Computed values

We ran PET-OMat-S (machine-learned potential) on Sn substituting for Ru in Ru2Cl5I in Amm2 (1 in 8) (remark: doubtful: it includes the strain energy of another functional's geometry) and found that its substitution energy is -0.72 eV.
We ran r²SCAN+rVV10 on the (10-10) surface of Fe6Ge2P in P-62m (21.8 Å film) (remark: doubtful: it includes the strain energy of another functional's geometry) and found that its surface formation energy is 1.84 J/m2.
When MgAs2 in No. 33 is calculated with HSE06, the harmonic average of the effective mass of holes over crystal directions is 0.821 m0.
When a (100)-oriented Sr2Cu2CoO2S2 surface in No. 139 (slab thickness = 5.7 Å) is calculated with PBEsol, the net spin moment is 0.26 μ_B/atom.
We ran r²SCAN+rVV10 on MgCuP in P-62m and found that its formation energy per atom is -0.50 eV/atom.
We ran HISS on a (11-20) film of ordered Mg0.25Zn0.75Te (about 11 Å thick, with oxygen in place of the outermost tellurium) and found that its theoretical min. direct gap is 3.039 eV.
When Pt2In3 in No. 164 is calculated with SCAN, the density of states within about 0.4 eV of the Fermi energy is 0.230 states/eV per atom.
We ran mBEEF on Ir2CoAl4 in No. 166 and found that its density of states within about 0.4 eV of the Fermi energy is 0.500 states/eV per atom.
We ran HSE12s on ScRu6P4 in No. 187 and found that its density of states within about 0.4 eV of the Fermi energy is 0.307 states/eV per atom.
When C on the S site (C_S) in 1T-NbS2 in No. 164 (with 5.56% carbon) is calculated with GFN1-xTB (tight binding) (remark: doubtful: it relaxed to a cell whose proportions differ from the given one's by over 8%), the density of states within about 0.4 eV of the Fermi energy is 0.860 states/eV per atom.
When a neutral Sc vacancy in CaScSb in P4/nmm (24-atom cell) is calculated with OFR2, the density of states within about 0.4 eV of the Fermi energy is 0.898 states/eV per atom.
We ran r2SCAN on KInW2O8 in No. 164 and found that its a-axis lattice constant is 5.854 angstrom and its lattice constant c is 7.201 angstrom.
We ran HSE06 on a neutral Cu monovacancy (V_Cu) (site 2 of 5) in SrMgCu10 in No. 47 (24-atom cell, μi = μi(pure element)) (remark: doubtful: it includes the strain energy of another functional's geometry) and found that its defect formation energy is 1.01 eV.
We ran r2SCAN on Ni on the Co site (Ni_Co) (site 3 of 3) in Fe2Co3Pd in No. 156 (with 16.7% nickel) and found that its density of states within about 0.4 eV of the Fermi energy is 0.835 states/eV per atom, its spin polarization around the Fermi energy is -67.48 %, its net μ_spin per cell is 21.48 Bohr magnetons and its highest spin moment of any atom is 2.909 Bohr magnetons.
When a sheet of FePb2C6N6 in No. 147 (2L) is calculated with rVV10, the ionisation energy is 4.34 eV.
We ran PBEsol on a (001)-oriented Pt4AuSn surface in No. 11 (slab thickness = 20.8 Å) and found that its surface formation energy is 1.21 J/m2.
We ran rev-vdW-DF2 on a sheet of BiSb3SeTe5 in Cm (1 layer) and found that its theoretical electronic band gap is 0.75 eV.
When In6GaPAs6 in No. 44 is calculated with PBEsol, the theoretical E_gap (HOMO-LUMO) is 0.000 eV.
We ran MACE-MPA-0 (machine-learned potential) on a (100)-oriented SrCu3Ge2 surface in No. 12 (slab thickness = 14.2 Å) and found that its surface formation energy is 0.86 J/m2.
When the (101) surface of Ta4W5 in I4/mmm (12.1 Å film) is calculated with HSE06 (remark: doubtful: it includes the strain energy of another functional's geometry), the surface formation energy is 3.63 J/m2.
We ran HSE06 on La2LuScO6 in P-6m2 and found that its formation energy per atom is -3.59 eV/atom.
We ran PET-MAD-S 1.6 (machine-learned potential) on Pb3Zn2Sn3S8 in No. 8 and found that its formation energy per atom is -0.63 eV/atom.
We ran HSE06 on zinc-blende InP in F-43m and found that its theoretical electronic band gap is 1.41 eV. When InP (F-43m) is measured, the band gap is 1.35 eV (cubic (-43m)).
When RhCo4 in No. 139 is calculated with PBEsol, the net spin moment is 1.41 μ_B/atom.
We ran HSE06 on Zr2TiRh3 in No. 71 (remark: doubtful: it includes the strain energy of another functional's geometry) and found that its formation energy per atom is -1.03 eV/atom.
When Na on the Ca site (Na_Ca) in CaYNi2As2 in No. 164 (1 out of 4) is calculated with r²SCAN+SOC, the substitution energy is 1.78 eV.
When SnC5Si2 in I-4 is calculated with PBEsol, the K0 is 224 GPa.
We ran rVV10 on the (100) surface of CdGe2O5 in P-1 (9.7 Å film) and found that its ionisation energy is 6.92 eV.
When Si on the Ge site (Si_Ge) in YAlGeO5 in No. 55 (1 out of 4) is calculated with r²SCAN+D3(BJ)-ATM, the substitution energy is -3.11 eV.
We ran r2SCAN on a neutral Y-on-Mg antisite defect (Y_Mg) (site 1 of 2) in CaMg6Y in No. 187 (supercell size: 48 atoms) and found that its mean radial displacement of the defect's first coordination shell (positive outward) is 0.049 angstrom and its largest host-atom relaxation distance is 0.133 angstrom.
We ran SCAN+rVV10 on Al on the Ga site (Al_Ga) in Ga2Te5 in No. 87 (1 out of 16) (remark: doubtful: it includes the strain energy of another functional's geometry) and found that its substitution energy is -0.42 eV.
When ordered Zn0.25Cd0.75Se in No. 215 is calculated with vdW-DF-cx, the theoretical widest gap in the density of states around EF is 0.757 eV and the theoretical E_gap (HOMO-LUMO) is 0.757 eV.